DFT results

## ZrSiP2 (Pm)
HSE06 hybrid DFT results
ΔEf: -0.87 eV per atom

## Ga2SiS (I-42d)
r2SCAN+D4 results
calculated lowest direct band-gap energy E_dir: 1.948 eV

## Li4CaAs2 (R-3m)
DFT (PBEsol) results
Debye temperature from elastic wave velocities: 440.9 K

## ordered In0.6Ga0.2Al0.2N (R3m)
r2SCAN+D4 results
remark: doubtful: it includes the strain energy of another functional's geometry
ΔEf: -0.45 eV per atom

## A15 V3Pd (Pm-3n)
DFT-LDA results
ΔEf: -0.16 eV per atom

## Mn3Co (Pm-3m)
r2SCAN meta-GGA results
remark: doubtful
single-crystal elastic constant C44: 237.1 GPa
Hill-averaged Poisson ratio: 0.296
polycrystalline longitudinal elastic wave velocity vl: 7.450 km/s
polycrystalline transverse sound velocity: 4.013 km/s
Debye temperature from elastic wave velocities: 613.7 K

## Co3Al (I4/mmm)
DFT (PBEsol) results
lattice parameter a: 3.955 Å
c-axis lattice parameter: 5.614 Å
D_calc: 7.707 g/cm3
mean nearest-neighbor separation: 2.425 Å
mean interatomic distance between aluminum and its 8 nearest neighbouring atoms: 2.425 Å

## BaFe2O6 (P-31m)
r2SCAN meta-GGA results
remark: not the ground state
net magnetic moment μ: 0.67 μB/atom

## ordered Hg0.4Zn0.6S0.4Te0.6 (R3m), [1-100]–[11-20] shear strain: +4.5%
r2SCAN meta-GGA results
remark: without LO-TO splitting
highest phonon wavenumber at q = 0 (without LO–TO splitting): 309 cm⁻¹

## K2HSeI (P21/m)
DFT (PBEsol) results
volume: 32.0 Å³/atom

## MgYPdCu (F-43m)
sX-LDA results
near-Fermi-level density of states (DOS, window half-width ≈ 0.2 eV): 0.578 states/eV per atom
average Fermi velocity: 6.333 10⁵ m/s

## Zr2InC (R3m)
r2SCAN meta-GGA results
remark: without LO-TO splitting
highest phonon wavenumber at q = 0 (without LO–TO splitting): 568 cm⁻¹